Calculated properties

tetragonal Cs2K2Au (No. 123) | r²SCAN (remark: the magnetic order is undecided) | net moment 0.05 μB/atom
monoclinic ZrTi4N (No. 15), neutral N-site vacancy, at the N-rich extreme | r²SCAN | defect formation energy 4.35 eV
tetragonal Li8YMg48Sc7O64 (No. 139) | r²SCAN | volume 9.4 Å³/atom
hexagonal Hf2Ta2Al3(11-23) surface (No. 191) | r²SCAN | work function 3.95 eV
CdZn4Te4Se (Imm2), Cr on Zn's site | the study of a defect in HSE06 (with r2SCAN+rVV10's lattice and size correction) | defect's donor level by HSE06, below the conduction-band bottom 1.97 eV | defect's acceptor level by HSE06, above the valence-band top 1.43 eV | defect's deepest level by HSE06, from the nearer band edge 0.61 eV
orthorhombic Sc3MgAl (No. 63) | r2SCAN+rVV10 | bulk modulus 65 GPa
monoclinic Hf2Nb2C3 (No. 12) | r²SCAN | energy of formation -0.86 eV/atom
tetragonal Tl2HgSiSe4(110) surface (No. 121) | r2SCAN+rVV10 (remark: may be polar) | surface energy 0.64 J/m2
triclinic Li4GaF7 (No. 2) | HSE06 | calculated least direct gap 8.88 eV
orthorhombic Cu2GeTe2Se (No. 36) | HSE06 | calculated band gap 0.42 eV
Y12In11GaS36 (Pm) | HSE06+D3 | volume 26.0 Å³/atom
orthorhombic LaYTi2O6(010) surface (No. 26) | r2SCAN+U (remark: with the H2O split) | adsorption energy of H2O on a metal or metalloid ion -1.86 eV | adsorption energy of CO on a metal or metalloid ion less that of H2O 0.61 eV
Heusler ScPd2Sn (Fm-3m) | r²SCAN | surface energy of the lowest termination of the easiest face 1.07 J/m²
rhombohedral Pt3In4 (No. 166), neutral In-site vacancy | r²SCAN | change of the net moment by a vacancy 0.00 μB
TiZn2Ge (P4/mmm), (110) surface | r²SCAN | work function 3.99 eV
monoclinic YIn3S6 (No. 11) | HSE06 | calculated band gap 1.99 eV